Computed values

| crystal | symmetry | system | method | remark | electron affinity (EA) [eV] |
|---|---|---|---|---|---|
| ZrSSe | #62 | (010) facet, 3.8 Å slab | DFT-PBEsol | - | 4.7 |
| Th2N2Se | #164 | (11-20) facet, 6.0 Å slab | DFT-r2SCAN | - | 2.2 |
| BeHgS2 | #160 | (11-20) facet, 3.7 Å slab | DFT-r2SCAN | - | 3.8 |
| CuIrS2 | - | (11-20) slab, roughly 14 angstroms thick, using the ordered phase's crystallographic axes, outermost iridium atoms replaced by rhodium | HSE12 | - | 4.7 |
| KSnFBr2 | #11 | freestanding sheet, 1-layer slab | vdW-DF2 | - | 3.1 |
| α-cristobalite GeO2 | P41212 | (001) surface, 10.8 Å film | r²SCAN+D3(BJ) | - | 5.6 |
| KRhSe2 | P-3m1 | (10-10) surface, 16.5 Å film | DFT-HSE06 | - | 2.4 |
| Ra2PdO3 | #71 | (001) facet, 13.5 Å slab | HSE12s | doubtful: this k-mesh is coarse for a metal | 1.1 |
| NaF3 | #166 | (11-20) facet, 5.6 Å slab | DFT-HSE06 | - | 5.0 |
| GaS2 | P-1 | sheet, 3 layers | vdW-DF-cx | - | 3.8 |
| CaAg2SnS4 | I-42m | (100) surface, 12.2 Å film | DFT-r2SCAN | - | 4.0 |
| lanthanum indium oxide | #11 | (010) facet, 8.2 Å slab | DFT-HSE06 | - | 2.1 |
| CoAlCl6 | - | Ge_{Co} in a sheet, 1 out of 4 | DFT-HSE06 | doubtful | 6.6 |
| ordered Ba0.5Sr0.5Te | #166 | (10-10) facet, 8.3 Å slab | DFT-r2SCAN | - | 3.0 |
| BiAsS3 | Pnma | (001) surface, 13.0 Å film | DFT-r2SCAN | - | 4.6 |
| Al2NP | #26 | (110) facet, 9.0 Å slab | DFT-r2SCAN | - | 3.3 |